With r2SCAN, we obtain for La2CuZn5 (space group Cmcm) a L* value of 81, a CIELAB a* of 0.00, a CIELAB yellow-blue coordinate b* of 2 and a chroma in the CIE L*a*b* colour space of 2.

Calculations on Mg3Ni2IrIn3 (space group P-62m) with r2SCAN yield a L* value of 76, a CIELAB a* of 1, a CIELAB yellow-blue coordinate b* of 0.00 and a chroma in the CIE L*a*b* colour space of 1.